With ωB97M-V/SMD//B3LYP-D4 with no outer waters, we obtain for the aqueous conversion of [RuO2(C4H4O6)(H2O)] (trigonal bipyramidal, triplet, ligand bound by 1 alcohol O and 1 carboxyl O, protonated at alcohol O and carboxyl O) to [RuO2(C4H4O6)(H2O)2] (octahedral, triplet, ligand bound by 1 alcohol O and 1 carboxyl O, protonated at alcohol O and carboxyl O) (balanced by liquid water; ligand, in any protonation state: L-tartrate) (remark: not checked against measurements) a standard Gibbs energy change at 25 °C of 17.8 kJ/mol. Calculations on gaseous Ru(Si(OH)3)2(cymene) (cymene: p-cymene) with ωB97X-D3(BJ) yield a dipole moment of 2.31 D. Calculations on Ti on Hf's site next to interstitial Li in monoclinic HfO2 (space group P21/c) (net spin 1 μB at charge 0 and 2 μB at charge -1) with hybrid DFT (HSE06) (remark: the host also self-traps holes; such energies were too low in their lab check) yield a vertical emission energy if radiative (hole capture at charge -1) of 3.97 eV. Calculations on rutile TiO2 with 1 Al_Ti and 1 H_i per 8-f.u. cell (lowest arrangement found, (101) film clamped to the lattice of RuO2, space group P1) with DFT-LDA (remark: not checked against measurements; for one orientation of the dopants; the film keeps a shear from its dopants' order) yield a strain imposed on the film's plane through the basal lattice constant (positive if tensile) of -2.40 % and a strain imposed on the film's plane through lattice constant c (positive if tensile) of 5.62 %. Calculations on nitrogen on the oxygen site in magnesium zinc oxide (MgZnO2) (space group Pmc21, #26) (an ordered alloy, on the 2a site with 2 Mg + 2 Zn neighbours at a mean 1.98 Å, in the growth that favours it most, with chemical potentials relative to the elements of -1.03 eV for N and -3.28 eV for O) with r2SCAN with HSE06 band edges (remark: the host itself is unstable; the chemical potentials are unsure; not checked against measurements) yield a formation energy with Fermi level at valence band top (charge +2) of 1.53 eV, a formation energy with Fermi level at valence band top (charge +1) of 2.07 eV, a formation energy with Fermi level at valence band top (charge 0) of 3.05 eV, a formation energy with Fermi level at valence band top (charge -1) of 5.48 eV and a formation energy with Fermi level in mid gap of 3.05 eV. With r2SCAN+rVV10, we obtain for the band of the antisymmetric deformation of CH3 bonded to Si (mixed with the umbrella of CH3 bonded to N; the higher in wavenumber of 2 such; 3 modes per cell) at the reacting site after the step SiMe3* → SiMe2* + Me* (earlier: SiMe3(NMe2) dissociates at its bond to NMe2) on clean Ru(0001) (1.0 nm² cell) (remark: such values missed their lab check in r2SCAN+rVV10; the product may have lower forms) a harmonic wavenumber of the band's lowest mode of 1416 cm-1 and a harmonic wavenumber of the band's highest mode of 1443 cm-1. Calculations on the band of the umbrella of CH3 bonded to N (one mode per cell) at the reacting site after the step (O)2Hf(NEtMe)2* + H2O → (O)2Hf(NEtMe)(OH)* + HNEtMe (earlier: Hf(NEtMe)4 binds at O-H and loses NEtMe as HNEtMe, then the grafted group loses NEtMe as HNEtMe to another O-H) on amorphous SiO2 with 4.1 OH per nm² (1.5 nm² cell) with DFT (PBEsol) (remark: not checked against measurements; one small patch, and a learned potential made the glass; the product may have lower forms; rough, from few k-points) yield an infrared intensity (per cell, summed over both in-plane directions) of 5.5 km/mol. Calculations on the reaction Ir(cod)(Cp)* + O* → Ir(cod)* + cyclo[CH(O)CHCHCHCH]* on Ir(211) precovered with 7.7 O per nm² (1.82 nm² cell, cod: 1,5-cyclooctadiene) with RPBE//rev-vdW-DF2 (remark: the path may rise further; the barrier may be too low, as DFT didn't follow the whole path; only an estimate, as no saddle converged) yield an activation barrier from the separately adsorbed reactants of 1.28 eV. Calculations on oxygen on the fluorine site in alpha-calcium fluoride (net spin 1 μB at charge +2 and 0 μB at charge +1) with hybrid DFT (HSE06) (remark: such barriers missed their lab check, and real ones can be far lower) yield a classical capture barrier from the configuration-coordinate curves (hole capture at charge +1) of 0.18 eV. Calculations on niobium on the gallium site in beta-gallium(III) oxide (on the Ga site with 6 O neighbours at a mean 2.00 Å, net spin 0 μB at charge +2 and 1 μB at charge +1) with HISS (remark: the host also self-traps holes; such values missed their lab check) yield a vertical emission energy if radiative (hole capture at charge +1) of 2.32 eV and a vertical photoionization energy (hole release from charge +2) of 4.68 eV. With detailed balance with unit sticking on optB88-vdW//rev-vdW-DF2, we obtain for AlClI2 adsorbed on Al/Cu-terminated η2-CuAl(001) (axes b < c < a) (remark: the same calculation in rev-vdW-DF2 missed its lab check on binding energies) a log10 of the desorption rate constant in s⁻¹ (200 °C) of -8.8, a log10 of the desorption rate constant in s⁻¹ (300 °C) of -4.3 and a log10 of the desorption rate constant in s⁻¹ (400 °C) of -1.2. Calculations on the C-N pair (interstitial C and interstitial N) in ruthenium aluminide (space group Pm-3m, #221) (CsCl type structure, 108-site supercell) with RPBE on rescaled r2SCAN geometries (remark: not checked against measurements) yield a binding energy (of the most stable configuration found, positive if they attract) of 0.012 eV. Calculations on an ordered monolayer of the thiol C18H38S (R-SH → RS* + ½ H2, R = octadecyl) on bare CoSi2(111), ending in a Si-Co-Si trilayer (4.1 molecules per nm², 2 per cell) with BEEF-vdW on rev-vdW-DF2 geometries (remark: this kind of calculation missed its lab check; such changes were mostly too negative) yield a change in work function on coating of -1.78 eV. Calculations on the reaction Mo(CH3NCH2)(N(CH3)2)* → Mo(N(CH3)2)* + CH3NCH2* on Si-terminated Mo3Si(110) precovered with 14.8 Si per nm² (1.35 nm² cell) with r2SCAN+rVV10//rev-vdW-DF2 (remark: the same calculation in rev-vdW-DF2 missed its lab check on clean surfaces' barriers; the surface itself rearranges; the layer has a lower arrangement that the search missed; the saddle has no imaginary mode on a rigid slab) yield an activation barrier from the adsorbed reactant of 0.62 eV and a reverse activation barrier from the separately adsorbed products of 1.36 eV. Calculations on the reaction Hf(N(CH3)2)3(Cp)* + H* → Hf(N(CH3)2)3* + CpH* on Hf/N-terminated HfN(100) with harmonic transition-state theory on r2SCAN+rVV10//rev-vdW-DF2 (remark: the same calculation in rev-vdW-DF2 missed its lab check on barriers; the path may rise further; only an estimate, as no saddle converged) yield a log10 of the forward rate constant in s⁻¹ (200 °C, per site at unit coverages) of -17.4, a log10 of the forward rate constant in s⁻¹ (300 °C, per site at unit coverages) of -12.4, a log10 of the forward rate constant in s⁻¹ (400 °C, per site at unit coverages) of -8.9 and a log10 of the backward rate constant in s⁻¹ (300 °C, per site at unit coverages) of -17.2. With DFT (r2SCAN), we obtain for a Ga atom (bonded to 4 O; 3.94 Å from the defect) at interstitial H (charge -1; as H on metal; nearest metals Zn at 1.7 Å, Ga at 1.7 Å, Zn at 2.5 Å, Ga at 2.9 Å and Ga at 3.1 Å) in amorphous Ga-Zn oxide (Ga:Zn = 5:1) (remark: such values missed their lab check; a learned potential made the glass; usually not the lowest form at this charge) a quadrupole coupling C_Q of ⁷¹Ga of -17.2 MHz and a field-gradient asymmetry η of 0.88. With HSE06 on r2SCAN geometries, we obtain for a Zn atom (bonded to 4 O; 2.59 Å from the defect) at interstitial H (charge -1; as H on metal; nearest metals Ga at 1.7 Å, Zn at 1.9 Å, Zn at 2.6 Å, Ga at 3.1 Å and Ga at 3.3 Å) in In-Ga-Zn oxide (amorphous, 1:4:1 metal atomic ratio) (remark: such values missed their lab check; a learned potential made the glass; usually not the lowest form at this charge) a quadrupole coupling C_Q of ⁶⁷Zn of 20.6 MHz. With rev-vdW-DF2, we obtain for subsurface interstitial N under the W(110) surface (the most weakly bound atom of an adsorbed layer of 10.5 N atoms/nm² (6 per cell), with the others left on the surface, most stable site 2.15 to 4.3 Å deep) (remark: this method missed its lab check on pure metals) an energy relative to N on the surface of 1.33 eV. Calculations on an In atom (bonded to 5 O; 2.96 Å from the defect) at an O vacancy (charge 0; the missing O was bonded to 1 In, 1 Ga and 1 Zn; nearest metals Ga at 1.7 Å, Zn at 1.7 Å, In at 2.2 Å, In at 3.0 Å and Zn at 3.3 Å) in In-Ga-Zn oxide (amorphous, 2:1:3 metal atomic ratio) with DFT (r2SCAN) (remark: not checked against measurements; a learned potential made the glass; with the core hole its sign may differ) yield an initial-state In 1s binding-energy shift (relative to its element's mean in the defect-free film) of 0.08 eV and an initial-state In 1s binding-energy shift (relative to the same atom without the defect) of 0.05 eV. Calculations on an Al atom (bonded to 4 O at 1.73 to 1.81 Å; 2.1 Å from the defect's centre; 4.0 Å into the amorphous Al2O3 from the interface) at an O vacancy (charge +2; 4.4 Å into the amorphous Al2O3 from the interface) in a stack of non-crystalline Al2O3 on the (-201) plane of beta-phase Ga2O3 with hybrid DFT (HSE06) (remark: one small model of the interface; the glass has partly ordered) yield an intrinsic-atomic-orbital (IAO) charge of Al (ground state) of 1.37 e. With DFT (r2SCAN), we obtain for an O atom (bonded to 3 In and 1 Ga; 3.36 Å from the defect) at an O vacancy holding one H (charge +1; as H on metal; the missing O was bonded to 3 In; nearest metals In at 2.1 Å, In at 2.3 Å, In at 2.5 Å, Zn at 3.4 Å and In at 3.5 Å) in amorphous In-Ga-Zn oxide (In:Ga:Zn = 5:1:6) (remark: such values missed their lab check; a learned potential made the glass) a quadrupole coupling C_Q of ¹⁷O of -2.10 MHz and a field-gradient asymmetry η of 0.11. With harmonic transition-state theory on RPBE//rev-vdW-DF2, we obtain for the reaction Ni(acac)* → Ni(CH3C(O)CHC(CH2)O)* + H* on Al-terminated NiAl(100) (acac: acetylacetonate) a log10 of the forward rate constant in s⁻¹ (200 °C) of 3.7, a log10 of the forward rate constant in s⁻¹ (300 °C) of 5.2, a log10 of the forward rate constant in s⁻¹ (400 °C) of 6.2 and a log10 of the backward rate constant in s⁻¹ (300 °C, per site at unit coverages) of -0.4. Calculations on Al on Si's site next to F on O's site in HfSiO4 (space group I41/amd) (in its lowest form at each charge) with hybrid DFT (HSE06) (remark: the supercell may bias an open shell's anisotropy; not checked against measurements) yield a slope of the formation energy with tensile biaxial strain in the (001) plane (charge +1, Fermi level at the valence band top) of -46 meV/%, a slope of the formation energy with tensile strain under uniaxial stress along [100] (charge +1, Fermi level at the valence band top, minimum over orientations) of -24 meV/% and a slope of the formation energy with tensile strain under uniaxial stress along [100] (charge +1, Fermi level at the valence band top, maximum over orientations) of -20 meV/%. With HSE06 on r2SCAN geometries, we obtain for an O atom (bonded to 1 In and 2 Zn; 3.09 Å from the defect) at interstitial H (charge -1; as a hydroxyl; nearest metals Zn at 2.5 Å, In at 2.7 Å, In at 2.8 Å, In at 3.0 Å and Zn at 3.1 Å) in In-Ga-Zn oxide (amorphous, 2:1:2 metal atomic ratio) (remark: such values missed their lab check; a learned potential made the glass; metals trap two of the electrons, and in HSE06 such forms are almost never as stable as charge +1; includes a lasting rearrangement of the glass) a quadrupole coupling C_Q of ¹⁷O of 5.73 MHz. With HSE06-D3(BJ)//r2SCAN+rVV10, we obtain for the reaction InCl(g) → InCl* (adsorption of a growth species) on clean mixed-dimer InP(001)-2×4 (2.77 nm² cell) (remark: its k-points omit Γ, so the gap may be too wide) a calculated gap of the thin slab with its surface states (before adsorption) of 1.68 eV, a highest occupied level of the slab (before adsorption, relative to vacuum) of -4.76 eV, a lowest unoccupied level of the slab (before adsorption, relative to vacuum) of -3.08 eV, a calculated gap of the thin slab with its surface states (with the molecule adsorbed) of 1.51 eV, a highest occupied level of the slab (with the molecule adsorbed, relative to vacuum) of -4.88 eV and a lowest unoccupied level of the slab (with the molecule adsorbed, relative to vacuum) of -3.37 eV. With DFT (r2SCAN), we obtain for a Zn atom (bonded to 4 O; to 5 O without the defect; 2.23 Å from the defect) at an O vacancy (charge +2; the missing O was bonded to 4 Zn; nearest metals Zn at 2.0 Å, Zn at 2.2 Å, Zn at 2.6 Å, Zn at 2.9 Å and Zn at 3.3 Å) in amorphous Ga-Zn oxide (Ga:Zn = 1:5) (remark: such values missed their lab check; a learned potential made the glass) a quadrupole coupling C_Q of ⁶⁷Zn of 10.3 MHz and a field-gradient asymmetry η of 0.69. With ωB97M-V/SMD//B3LYP-D4, we obtain for the third transition state in the aqueous cleavage of the Si-Si bond of Si(OH)3-Si(SiH3)3 (a cluster model of silicon) by water (3 further explicit waters, in pure water, associative path; at this point: 2 H transfers) an intrinsic atomic orbital charge on the central Si of 1.94 e and an intrinsic atomic orbital charge on the leaving Si of -0.38 e. With r2SCAN+rVV10, we obtain for initially adsorbate-free monoclinic WO3(001) after uptake of 1.8 HF per nm² (1.08 nm² cell) a mean Bader charge (added H bonded to 1 O) of 0.64 e and a mean H-O bond length (added H bonded to 1 O) of 0.977 Å. Calculations on the etch step (*P)2(*PH)GaF → the surface without it + GaF(g) (GaF leaving; once the site has reacted with 1 HF) on clean (110) surface of GaP (1.25 nm² cell) with HSE06-D3(BJ)//r2SCAN+rVV10 (remark: not checked against measurements; a spin crossing wasn't calculated; a structure isn't fully relaxed; it's only for a move to another site; its electronic state is in doubt; the saddle may be that of another motion) yield an activation barrier of 3.39 eV and a reverse barrier (from the adsorbed products) of 1.35 eV. Calculations on water attack on Si(OH)3-OH with Si–O bond rupture under aqueous conditions (6 further explicit waters, in pure water, associative path) with ωB97M-V/SMD//B3LYP-D4 (remark: this method missed its lab check; the change with temperature is unreliable) yield a Gibbs energy barrier at 80 °C (largest rise from the reactants or any minimum reached first) of 90.7 kJ/mol, a log10 of the Eyring rate per bond in s⁻¹ (80 °C, in pure water) of -0.6, a Gibbs energy barrier at 160 °C (largest rise from the reactants or any minimum reached first) of 107.6 kJ/mol and a log10 of the Eyring rate per bond in s⁻¹ (160 °C, in pure water) of 0.0. With hybrid DFT (HSE06), we obtain for carbon on the oxygen site near the interface of a-SiO2 on a-InGaZnO4 (5.4 Å into the amorphous InGaZnO4 from interface 1) (remark: one site in one model; a metastable level; the glass itself may hold the carrier; includes a wider rearrangement of the stack; an unsure charge correction; this method missed its lab check) a transition level above valence band of amorphous InGaZnO4 (+3/+2) of 2.12 eV. Calculations on Sb on Se's site in MgZnSe2 (space group P-4m2) (an ordered alloy) with G0W0@r2SCAN + r2SCAN+rVV10 relaxation energies (remark: the host's gap may be too narrow; not converged with the cell's size; not checked against measurements) yield a transition level above valence band (+1/0) of 0.99 eV and a transition level above valence band (0/-1) of 1.93 eV.